When Ca3Pd15Bi2 (space group P63/mmc) is calculated with r²SCAN, the density is 10.32 g/cm³, the energy above competing phases is 34 meV/atom, the cohesive energy is 4.03 eV/atom and the states at Fermi level is 0.47 per eV per atom. We ran r²SCAN on VMn8Si2B9 (space group Cmcm, no. 63) and found that its density is 6.16 g/cm³, its energy above competing phases is 25 meV/atom and its states at Fermi level is 0.22 per eV per atom. When Hg2(S3)(SO4) (space group P2_1/m, no. 11) is calculated with r2SCAN+rVV10, the density is 5.48 g/cm³ and the cohesive energy is 3.23 eV/atom. When Cs15Ca16AuI16Br32 (space group Cm, no. 8) is calculated with r2SCAN0, the density is 3.89 g/cm³. We ran r²SCAN on PbY2O2 (space group I4/mmm, no. 139) and found that its density is 6.71 g/cm³, its energy above competing phases is -27 meV/atom, its cohesive energy is 6.15 eV/atom and its states at Fermi level is 0.24 per eV per atom. We ran r²SCAN on Nd16C2O23 (space group P1) and found that its density is 6.39 g/cm³ and its energy above competing phases is 47 meV/atom. We ran r²SCAN on KLi5Nb6O12 (space group R-3m, no. 166) and found that its density is 5.67 g/cm³, its energy above competing phases is 15 meV/atom and its cohesive energy is 5.94 eV/atom. We ran r²SCAN on ordered MgIn0.2Ga1.2Al0.6Te4 (space group C2, no. 5) and found that its density is 4.74 g/cm³, its energy above competing phases is 10 meV/atom and its cohesive energy is 3.03 eV/atom. When ThCo5 (space group P6/mmm, no. 191) (nonmagnetic calculation) is calculated with r²SCAN, the density is 10.97 g/cm³, the cohesive energy is 4.73 eV/atom and the states at Fermi level is 1.838 per eV per atom. We ran r2SCAN+rVV10 on In25Se24 (space group P-31m) and found that its density is 5.18 g/cm³, its energy above competing phases is 47 meV/atom, its cohesive energy is 3.27 eV/atom and its states at Fermi level is 0.13 per eV per atom. We ran r²SCAN on CrTa5S4 (space group Aem2) and found that its density is 10.23 g/cm³, its energy above competing phases is 125 meV/atom, its cohesive energy is 6.25 eV/atom and its states at Fermi level is 0.28 per eV per atom. When Ac3Ta3N8 (space group P4/mbm, no. 127) is calculated with r²SCAN, the density is 10.73 g/cm³, the cohesive energy is 6.74 eV/atom and the states at Fermi level is 0.087 per eV per atom.